* Al on Ga's site with added H near the interface of amorphous Al2O3 on β-Ga2O3(-201), 2.3 Å into the β-Ga2O3 from interface 1: HSE (remark: one site in one model; shallow levels aren't counted; its depth differs with its charge) stable charge across the gap of β-Ga2O3 1 e
* interstitial H defect near the a-SiO2/β-Ga2O3 interface with (010) orientation, 3.4 Å into the amorphous SiO2 from interface 1, bonded to 1 O at charge +1, bonded to 1 Si at charge -1: r²SCAN (remark: one site in one model; shallow levels aren't counted; its depth differs with its charge) stable charge across the gap of β-Ga2O3 1 e